rutile GeO2 (P42/mnm), Y on Ge's site, net spin 1 μB at charge 0 and 0 μB at charge -1
functional: HISS
remark: such values missed their lab check
vertical emission energy if radiative (electron capture at charge 0): 2.53 eV
vertical photoionization energy (hole release from charge 0): 2.51 eV

the reaction Ru(Me-amd)2(CO)* → Ru(Me-amd)2* + CO* on Al/Ru-terminated RuAl(110), Me-amd: N,N'-dimethylacetamidinate
functional: r²SCAN+rVV10//rev-vdW-DF2
remark: this method puts whole depositions too far uphill; the slab's lower magnetic state isn't used
reaction energy (each species adsorbed separately): -0.74 eV

MoSi₂ (molybdenum silicide) (I4/mmm), Re impurity, Δμ_i ≤ 0 and vacancy E_f ≥ 0 as the only bounds on the rich limits, no limits from other compounds
functional: PBEsol on r²SCAN geometries
remark: not checked against measurements; may not be converged with the cell's size; this route is in doubt
equilibrium activation energy of diffusion as an interstitial, from its most stable site (Mo-rich): 8.62 eV
equilibrium activation energy of diffusion as an interstitial, from its most stable site (Si-rich): 10.42 eV

vitreous Hf₂Si₂O₅N₂, reaction Hf-O + NH3 → Hf-NH2 + H-O of one molecule with one Hf-O bond, at one 1.89 Å bond picked as typical, with the attacked Hf bonded to 3 O and 2 N, and the leaving O to 1 Si and 1 Hf at an angle of 157° to the bond
functional: r²SCAN on r²SCAN+rVV10 geometries
remark: barely checked against measurements; a learned potential made the glass; probably about 0.2 eV too low, to judge by coupled cluster on molecules; the search is unsure in glasses with a metal; the attacked bond doesn't fully break
transition-state energy (relative to the free gas and the empty glass): 2.12 eV
activation barrier (from the molecule's lowest state beside the bond): 2.47 eV

vitreous GeS₂, one Kr atom
functional: transition-state theory on PBE0-D3(BJ) on r²SCAN+rVV10 geometries
remark: not checked against measurements; a learned potential made the glass; uncertain by an order of magnitude or more; a real film may be far more permeable; in some cells what the saddle joins is unconfirmed, or the barrier is only a lower bound for its path
log10 of the permeability in mol/(m s Pa) (dilute gas, 25 °C, median over 5 cells): -23.3
log10 of the permeability in mol/(m s Pa) (dilute gas, 200 °C, median over 5 cells): -19.9
log10 of the permeability in mol/(m s Pa) (dilute gas, 400 °C, median over 5 cells): -18.2

amorphous indium gallium zinc oxide with an atomic ratio of In:Ga:Zn = 1:4:1, O atom (bonded to 3 Ga and 1 Zn; to 2 Ga and 1 Zn without the defect; 3.26 Å from the defect) at an O vacancy holding two H (charge +2; as one H on metal and a hydroxyl; the missing O was bonded to 2 Ga and 1 Zn; nearest metals Ga at 1.8 Å, Ga at 1.9 Å, Zn at 2.6 Å, Ga at 2.9 Å and Ga at 3.7 Å)
functional: HSE06 on r²SCAN geometries
remark: such values missed their lab check; a learned potential made the glass
quadrupole coupling C_Q of ¹⁷O: 2.45 MHz

Si, (Bi_Si + S_Si) complex, M_tot = 0 μ_B at q = +1, M_tot = 1 μ_B at q = 0
functional: DD-r²SCAN + one-dimensional multiphonon theory with HSE06 coupling
remark: it has rearranged away from the named sites; from an extrapolated curve; other routes probably dominate; such values missed their lab check badly, and real capture can be far faster
direct multiphonon capture cross-section at 300 K (electron capture at charge +1): 7.2e-15 cm²

Ni (Fm-3m), interstitial S, ferromagnetic, most stable site, S next to 6 Ni, S taken from H2S with release of H2
functional: r²SCAN on rescaled RPBE geometries
remark: not checked against measurements; this functional tends to overestimate metals' moments
solution energy (without zero-point energy): 2.70 eV
solution energy (with zero-point energy from RPBE): 2.64 eV

adsorbed SiH₄ reacting with adsorbed I to give adsorbed SiH₃ plus adsorbed HI on the Si-terminated (110) surface of Mo₃Si precovered with 5.9 I per nm², lateral cell area: 1.35 nm²
functional: optB88-vdW//rev-vdW-DF2
remark: the same calculation in rev-vdW-DF2 missed its lab check on clean surfaces' barriers
activation barrier from the separately adsorbed reactants: 1.21 eV

clean AlN(101̄0), Si atom (in H2ISi; bonded to 2 H and I, and to N of the surface) of reacted SiH2I2 (split into H2ISi (on Al and N) and I (on Al)), coverage 1.08 × 10¹⁴ cm⁻²
functional: r²SCAN on r²SCAN+rVV10 geometries
remark: other products may be lower
Bader charge of Si (ground state): 2.53 e
Bader charge of Si (with the core hole, counting its charge): 1.69 e
adsorbate's gain of Bader electrons with the core hole (which overstates the charge transfer): 0.43

amorphous In-Ga-Zn oxide (In:Ga:Zn = 1:1:2), O atom (neighbours Ga at 1.81 Å (which has 4 O), Ga at 1.99 Å (4 O), In at 2.13 Å (4 O); 2.36 Å from the defect) at an O vacancy with one H 2.2 Å away (charge -1; as H on metal; the missing O was bonded to 2 Ga and 1 Zn; the metals nearest to the vacant site are Ga at 1.6 Å, Zn at 1.7 Å, Ga at 2.7 Å, Zn at 3.1 Å and Zn at 3.2 Å)
functional: DFT-r2SCAN
remark: such values missed their lab check; a learned potential made the glass; metals trap two of the electrons, and in HSE06 such forms are almost never as stable as charge +1; includes a lasting rearrangement of the glass
quadrupole coupling C_Q of ¹⁷O: 4.72 MHz
field-gradient asymmetry η: 0.38

gaseous SeI3, name: selenium triiodide
functional: binary-encounter-Bethe (BEB) theory on G0W0 levels//ωB97X-D3(BJ)
remark: not checked against measurements
total electron-impact ionization cross section at 70 eV: 21.2 Å²
total electron-impact ionization cross section at 100 eV: 19.1 Å²
total electron-impact ionization cross section at 200 eV: 13.7 Å²
total electron-impact ionization cross section at 500 eV: 7.40 Å²
total electron-impact ionization cross section at 1000 eV: 4.34 Å²

amorphous HfO₂/amorphous InGa₃Zn₂O₈ heterostructure, Hf atom (bonded to 6 O at 2.04 to 2.22 Å; 5.2 Å from the defect's centre; at the interface) at an O vacancy with added N (charge +4; spin moment 1 μB; at the interface) in a stack
functional: PBEsol ΔSCF on HSE06 geometries
remark: atoms' shifts narrowly missed their lab check; one small model of the interface; the mean of any spin-split line; includes a wider rearrangement of the stack; atoms move off their sites; the frozen core made Hf's shifts 21% too large in test molecules
core-level Hf 4f binding-energy shift (relative to the same atom without the defect): 0.84 eV

Ca/Ge co-doped rocksalt GaN with 4.17% Ca and 4.17% Ge on the cation sites, cell and ions relaxed to zero stress, single Ga₄₄Ca₂Ge₂N₄₈ SQS cell
functional: HSE06 on r²SCAN+rVV10 geometries
remark: this method missed its lab check
calculated band gap (counting any defect levels): 1.66 eV

GaN (gallium nitride), (Li_Ga + O_N) complex, charge +1, spin 1, about C1 symmetry, nucleus: Ga with 4 N at 1.93 to 1.95 Å, 1.95 Å from the atom with the most spin, the 2nd highest in isotropic coupling's size of 3 such
functional: r²SCAN on HSE06 geometries
quadrupole coupling eQVzz/h of ⁶⁹Ga: 12.2 MHz
net spin on the atom (in its Voronoi cell): -0.006 electrons

F adsorbed on clean W(100), coverage 2.5 nm⁻², A = 0.80 nm² per surface cell
functional: r²SCAN+rVV10
remark: r2SCAN+rVV10's magnetism here may be an artefact
mean Bader charge (added F bonded to 1 W): -0.68 e
mean F-W bond length (added F bonded to 1 W): 1.884 Å

Cu(hfac)(cod) adsorbed on Al-terminated θ-CuAl2(001) precovered with 1.6 CH3CH(CH2)CH3 per nm², 1.83 nm² cell, cod: 1,5-cyclooctadiene, hfac: hexafluoroacetylacetonate
functional: rev-vdW-DF2
remark: the surface itself rearranges; an adsorbed state may be short-lived; it may split as it lands; the layer has a lower arrangement that the search missed
net Bader charge on the adsorbate: -2.37 e
work function change on adsorption: -0.18 eV
highest harmonic wavenumber of the adsorbate: 3081 cm-1

amorphous Ga-Zn oxide (Ga:Zn = 2:1), Zn atom (bonded to 4 O; 2.21 Å from the defect) at an O vacancy (charge +2; the missing O was bonded to 2 Ga and 2 Zn; nearest metals Ga at 2.1 Å, Zn at 2.2 Å, Ga at 2.4 Å, Ga at 3.5 Å and Zn at 3.5 Å)
functional: LAK on r²SCAN geometries
remark: such values missed their lab check; a learned potential made the glass; includes a lasting rearrangement of the glass
quadrupole coupling C_Q of ⁶⁷Zn: 30.2 MHz

gas-phase dissociation AcOtBu → (CH3)3COCO + CH3, parent molecule: tert-butyl acetate
functional: CCSD(T)//ωB97X-D3(BJ)
remark: not checked against measurements
bond dissociation energy at 0 K: 3.92 eV

Si-O bond-breaking step in wet etching of low-k SiCOH (modeled by the Si(CH₃)(OH)₂-OSiH₃ cluster) by aqueous HF₂⁻, 1 M etchant, 4 more waters treated explicitly, associative channel
functional: PBE0-D3(BJ)/SMD//B3LYP-D4
remark: this method missed its lab check
Gibbs energy of the reactant complex relative to the separated reactants (25 °C): 6.5 kJ/mol
Gibbs energy of the first transition state relative to the separated reactants (Si-F forms, 25 °C): 54.0 kJ/mol
Gibbs energy of the intermediate relative to the separated reactants (adduct, 25 °C): 49.7 kJ/mol
Gibbs energy of the second transition state relative to the separated reactants (Si-O breaks and H transfer, 25 °C): 56.7 kJ/mol
Gibbs energy of the product complex relative to the separated reactants (25 °C): 12.2 kJ/mol

amorphous In-Ga oxide (In:Ga = 3:1), Ga atom (neighbours O at 1.84, 1.87, 1.91, 2.01 and 2.10 Å; nearest metal In at 3.04 Å; 2.38 Å from the defect) at an O vacancy (charge +2; the missing O was bonded to 3 In and 1 Ga; nearest metals In at 2.1 Å, Ga at 2.4 Å, In at 2.5 Å, In at 2.7 Å and Ga at 3.3 Å)
functional: LAK on r²SCAN geometries
remark: such values missed their lab check; a learned potential made the glass
quadrupole coupling C_Q of ⁷¹Ga: -18.4 MHz
field-gradient asymmetry η: 0.56

NiI₂* → NiI* + I* on the Ni/Si-terminated NiSi(010) surface (lattice parameters b < a < c)
functional: rev-vdW-DF2
Ni-I distance in the transition state (breaking bond): 3.10 Å
magnitude of the transition state's imaginary frequency (rigid slab): 24 cm-1
net Bader charge on the adsorbate in the transition state: -0.76 e
zero-point correction to the forward barrier: -0.01 eV

reaction Cr(CO)₅(PH₃)⁺(g) → Cr(CO)₅(g) + PH₃⁺(g)
functional: ωB97M-V//ωB97X-D3(BJ)
remark: not checked against measurements; far from the other functionals; the double hybrid and the other functionals disagree
dissociation energy at 0 K: 4.00 eV

Co (P63/mmc), P migration by the interstitial mechanism, ferromagnetic, in the fastest direction, within the (001) plane
functional: PBEsol + harmonic transition-state theory on rescaled RPBE geometries and vibrations
remark: not checked against measurements; most of the impurity would be trapped at vacancies, so a measured diffusivity would be lower
log10 of the diffusivity in m²/s (100 °C): -11.2
log10 of the diffusivity in m²/s (400 °C): -9.0
log10 of the diffusivity in m²/s (800 °C): -8.0
activation energy of diffusion (Arrhenius slope at 400 °C): 0.37 eV
log10 of the diffusion prefactor D0 in m²/s (400 °C): -6.3

neutral Ga–N bond hydrolysis in Ga(OH)F(H₂O)–NHGa(OH)₂(H₂O) (GaN cluster model) in water, hydrolyzed in pure water, 3 more waters included explicitly
functional: PBE0-D3(BJ)/SMD//B3LYP-D4
remark: this method missed its lab check; the change with temperature is unreliable; the metal has fewer neighbors than in many solids, so may react far more easily than its film; the metal may hold too few waters; ωB97M-V's barriers on metals are below measured ones; forms with a further bridge, which can be much lower, were left out
log10 of the Eyring rate per bond in s⁻¹ (80 °C, in pure water): 4.1
log10 of the Eyring rate per bond in s⁻¹ (160 °C, in pure water): 4.1

ferroelectric orthorhombic HfO₂, Oᵢ defect, M_tot = 1 μ_B at q = -1, M_tot = 0 μ_B at q = -2
functional: HISS
remark: one charge is never the lowest (negative U)
mass-weighted displacement ΔQ between the charge states (-1/-2): 3.68 amu^½ Å
largest displacement of an atom between the charge states (-1/-2): 0.28 Å

amorphous InZnO_x (In/Zn = 1/2), O atom (neighbours Zn at 1.96 Å (which has 4 O), Zn at 1.99 Å (4 O), In at 2.17 Å (6 O), Zn at 2.21 Å (5 O)), no defects, quench #1, broadening = 1 eV, energy calibrated to expt. ZnO peak
functional: r²SCAN with half a core hole
remark: not checked against measurements; a learned potential made the glass
peak cross-section of the O K-edge absorption (1st of 3 peaks): 1.04 Mb
peak cross-section of the O K-edge absorption (2nd of 3 peaks): 1.08 Mb
peak cross-section of the O K-edge absorption (3rd of 3 peaks): 0.67 Mb

parallel bilayer of boron phosphide with its upper layer shifted 5/12 of the cell's long diagonal from Ab Ab stacking, sites lettered from the bottom, anions in capitals, Ab Bc is at 1/3
functional: r²SCAN+rVV10
remark: not checked against measurements
energy relative to Ab Bc stacking: 4.45 meV per unit cell
interlayer spacing between the facing atomic planes: 3.774 Å
electrostatic potential step (vacuum above minus below): 95.2 mV

amorphous InGaZnO₄ surface at a coverage of 6.9 OH per nm², N atom (bonded to 2 C and Ga; accepting an H bond from O) of intact adsorbed Ga(NMe2)3, coverage 0.86 × 10¹⁴ cm⁻²
functional: PBEsol ΔSCF on r²SCAN+rVV10 geometries
remark: not checked against measurements; one small patch, and a learned potential made the glass; the surface is metastable, as it has a lower form; a bond of the surface opens
core-level N 1s binding-energy shift (relative to N bonded to 2 C and Ga in gaseous Ga(NMe2)3): -0.22 eV

bare Mo(110), band of the C-H stretch of CH bonded to two C and two Mo (4 modes per cell) at the reacting site after the step RuCp2 → Ru(C5H5)* + C5H5*, 1.1 nm² cell
functional: DFT-PBEsol
remark: the product may have lower forms
mean length of the stretching bonds: 1.099 Å

intact Si-O bond near the SiO₂/Si interface on the (001) face, 0.5 Å into the Si from interface 1, total charge 0, reaction: Si-O + H2 → Si-H + H-O
functional: r²SCAN + transition-state theory with a kT/h prefactor
remark: one path at one site in one model; not checked against measurements
log10 of the zero-point-corrected forward rate per second (at 125 °C): -13.7
log10 of the zero-point-corrected forward rate per second (at 400 °C): -2.6
log10 of the zero-point-corrected reverse rate per second (at 125 °C): 0.9
log10 of the zero-point-corrected reverse rate per second (at 400 °C): 6.1

ferroelectric LiNbO₃, Re_Nb defect, using elemental reference phases for the atomic chemical potentials
functional: DFT-HSE06
remark: a hybrid suits this metal reservoir poorly; not checked against measurements
formation energy with Fermi level at valence band top (charge -4): 23.04 eV